First-principles data

According to DFT-PBEsol, HfZrO4 (HZO) in Cmmm (+3% biaxial strain in the (001) plane) has a low-frequency dielectric constant of 37.8. When Hf0.5Zr0.5O2 (alloy, Pca21) is measured, the static permittivity is 33.66 (at 100 kHz, 12 nm ALD ferroelectric film between TiN electrodes, annealed at 500 °C, from butterfly-shaped voltage sweep, capacitance-voltage).